Calculated properties

TaWV$_{2}$C$_{4}$ [P2/m] was studied in r²SCAN, where its density of states within about 0.4 eV of the Fermi level equals 0.482 states/eV per atom.
Within HSE06, Hf substituting for Zr in ScZrBi [I4/mmm] (1 in 10) is found to have a density of states within about 0.4 eV of the Fermi level of 0.757 states/eV per atom.
Within r²SCAN+D3(BJ)-ATM, a neutral Au vacancy defect (site 1 of 4) in Pd$_{3}$Au$_{8}$ [C2/m] (cell size N$_{atoms}$ = 33) is found to have a density of states within about 0.4 eV of the Fermi level of 0.303 states/eV per atom.
Within LDA, W at the Nb position in Sc$_{2}$NbSi$_{2}$ [P4/mbm] (1 of 6 replaced) is found to have a density of states within about 0.4 eV of the Fermi level of 0.810 states/eV per atom.
A neutral Cu-on-Ni antisite (next to 6 Cu and 6 Ni) in Ni$_{5}$Cu$_{4}$ [I4/mmm] (cell size N$_{atoms}$ = 27) was studied in PBEsol, where its density of states within about 0.4 eV of the Fermi level equals 1.384 states/eV per atom, its spin polarisation near the Fermi level equals -11.45 % and its largest spin moment on one atom equals 0.153 μB.
A neutral O interstitial in RuI3 [P63/mcm] (24-atom cell) was studied in r²SCAN+rVV10 (remark: doubtful: the cells may differ in a second way, such as a distortion that only some of them made, so their differences needn't come from the stated change), where its density of states within about 0.4 eV of the Fermi level equals 0.559 states/eV per atom.
Si at the Ga position (site 2 of 2) in Ag$_{12}$Ga$_{3}$Sn [P4/mmm] (1 of 6 replaced) was studied in r²SCAN+SOC (remark: doubtful: the k-mesh, or the interpolation on it, may be too coarse), where its density of states within about 0.4 eV of the Fermi level equals 0.329 states/eV per atom.
Within r²SCAN, Ag at the Au position in YPtAuIn [F-43m] (1 of 8 replaced) is found to have a density of states within about 0.4 eV of the Fermi level of 0.441 states/eV per atom.
A neutral Sr vacancy in Sr2Pd4CuSi3 [P-4m2] (30-atom cell) was studied in r²SCAN, where its density of states within about 0.4 eV of the Fermi level equals 0.476 states/eV per atom.
Sb at the Si position in A15 Nb$_{3}$Si (1 of 8 replaced) was studied in optB88-vdW, where its density of states within about 0.4 eV of the Fermi level equals 1.071 states/eV per atom.
Within MS-B86bl, a neutral V-on-Ti antisite in TiV2N [P4/nmm] (32-atom cell) is found to have a density of states within about 0.4 eV of the Fermi level of 0.784 states/eV per atom.
Within PBEsol, Ti at the Sn position in δ-AuSn (Ti doping level: 12.5%) is found to have a density of states within about 0.4 eV of the Fermi level of 0.537 states/eV per atom.
Within HSE06, Fe substituting for Mg in MgSc3S [Pm-3m] (1 in 8) (remark: doubtful) is found to have a density of states within about 0.4 eV of the Fermi level of 0.582 states/eV per atom.
Within HSE06, CsCl-type RhIn is found to have a density of states within about 0.4 eV of the Fermi level of 0.402 states/eV per atom.
A neutral Au-on-La antisite in CaLaAuCu [F-43m] (32-atom cell) was studied in r²SCAN+SOC, where its density of states within about 0.4 eV of the Fermi level equals 0.630 states/eV per atom.
In at the Pd position (site 4 of 5) in ScZr$_{3}$Pd$_{12}$ [P4/mmm] (1 of 24 replaced) was studied in r²SCAN, where its density of states within about 0.4 eV of the Fermi level equals 0.434 states/eV per atom.